{"formula": "isolated neutral Ca–Zr diatomic system", "case": "lowest electronic state found", "xc": "scalar-relativistic r2SCAN", "ε_HOMO(R = 0.25 Å) [eV]": -3.61, "ε_HOMO(R = 0.3 Å) [eV]": -4.32, "ε_HOMO(R = 0.35 Å) [eV]": -4.65, "ε_HOMO(R = 0.4 Å) [eV]": -3.71, "ε_HOMO(R = 0.45 Å) [eV]": -3.77, "ε_HOMO(R = 0.5 Å) [eV]": -4.04}
{"formula": "gaseous ReOF⁺", "case": "cation of: fluorooxorhenium", "xc": "ωB97M-V//ωB97X-D3(BJ)", "spin degeneracy of the electronic ground state": 4}
{"formula": "oxidative addition Ru(C6H6)(g) + NH3(g) → RuH(C6H6)(NH2)(g)", "xc": "PW6B95-D3(BJ)//ωB97X-D3(BJ) (ωB97X-V for some structures)", "remark": "the same calculation in ωB97M-V missed its lab check on activation energies", "activation enthalpy ΔH‡ at 298 K for the singlet pathway from isolated reactants [kJ mol⁻¹]": 24.7}
{"formula": "gaseous IO", "case": "name: iodine monoxide", "xc": "ωB97M-V//ωB97X-D3(BJ)", "cation relaxation energy (E_relaxed − E_neutral geometry) [eV]": -0.11, "anion relaxation energy (E_relaxed − E_neutral geometry) [eV]": -0.05}